First-principles data

KDyO2 (space group R-3m) / an optimally tuned hybrid (PBE-based) (remark: 4f levels left out) / theoretical optimally tuned hybrid-functional separation between the lowest direct gap and the fundamental gap 0.11 eV / tuned short-range exact-exchange admixture 26.7 % / spatial spread of the Wannier orbital on which the hybrid functional is tuned 1.29 Å²
AgHg$_2$BS$_4$ (space group Pmn2$_1$) / an optimally tuned hybrid (PBE-based, with a spin-orbit correction) / theoretical optimally tuned hybrid-functional separation between the lowest direct gap and the fundamental gap 0.00 eV